Computed values

compound & functional & remark & segregation energy from the same defect in bulk TiN (negative if bound) [eV] \\
\hline
diffusion of the N self-interstitial along the Σ5 (001) twist grain boundary in rock-salt TiN & RPBE & not checked against measurements & -5.13 \\